At the r2SCAN+rVV10 with HSE06 band edges level, Pm-3m LaZn(110) on P21/c Ca3WO6(001) (remark: this method failed a lab check: a barrier's change between two metals on one substrate) shows an n-SBH of 0.56 eV and a p-SBH of 4.06 eV.
At the r2SCAN with HSE06 band edges level, NiGa on 6H-SiC(000-1) (remark: this method failed its lab check) shows an n-SBH of 1.63 eV and a p-SBH of 1.28 eV.
According to r2SCAN+rVV10 with HSE06 band edges, Ccce AuSn4(010) on P63mc CdS(10-10) (remark: this method failed a lab check: a barrier's change between two metals on one substrate) has an n-SBH of 0.18 eV and a p-SBH of 2.01 eV.
According to r2SCAN+rVV10 with HSE06 band edges, cubic ZrOS (100) contacted by orthorhombic PtGe (001) (remark: this method failed a lab check: a barrier's change between two metals on one substrate) has an n-SBH of 1.14 eV and a p-SBH of 2.34 eV.
According to r2SCAN with hybrid band edges, amorphous B0.7Al0.3O1.5 on GaN (remark: a learned potential made the glass; this method failed a lab check: barrier for electrons) has a conduction band offset (barrier for electrons) of 4.235 eV.
According to r2SCAN with HSE06 band edges, C49-TiSi2 on top of Si (001), with interfacial Mg (remark: this method failed its lab check) has an n-SBH of 0.21 eV and a p-SBH of 0.91 eV.
According to r2SCAN+rVV10 with HSE06 band edges, single-layer MoSi2N4/PtTe2 (remark: this method failed a lab check: a barrier's change between two contacts, against spectra) has an n-SBH of 0.749 eV and a p-SBH of 1.628 eV.
At the r2SCAN with HSE06 band edges level, Au on top of GaP (110) (remark: this method failed a lab check: a barrier's change between two contacts on one III–V crystal; this method failed a lab check: a barrier's change between two nitrides or other such compounds on Si or Ge) shows an n-SBH of 1.46 eV and a p-SBH of 0.78 eV. Experiment gives Au on GaP a Schottky barrier for electrons of 1.28 eV (photoresponse) and a Schottky barrier for holes of 0.94 eV.